First-principles data

InGaZnO4 quenched into the amorphous state at 270 K ps⁻¹, Ga atom (bonded to 4 O; 3.99 Å from the defect) at an O vacancy (charge 0; the missing O was bonded to 2 In and 2 Zn; nearest metals Zn at 1.7 Å, In at 1.9 Å, In at 2.1 Å, Zn at 2.6 Å and Zn at 3.2 Å) / HSE06 on r2SCAN geometries (remark: such values missed their lab check; a learned potential made the glass) / nuclear quadrupole coupling constant C_Q of ⁷¹Ga 14.6 MHz